First-principles data

DFT-r2SCAN predicts that Co6Fe2Sc5Zr3 (C2, #5) has a DOS within ~0.4 eV of E_F of 0.596 states/eV per atom, a spin polarization ratio near the Fermi energy of -8.75 %, a max. atomic spin moment m_s of 1.131 Bohr magnetons and an E_mix (ref. Sc4FeCo3 and Zr4FeCo3, both I4/mmm) of -50.35 meV/atom.

TM predicts that Pt_Rh (site 2 of 3) in GaRh4La2As3 (C222, #21) (substitution level 1/12) has a DOS within ~0.4 eV of E_F of 0.663 states/eV per atom.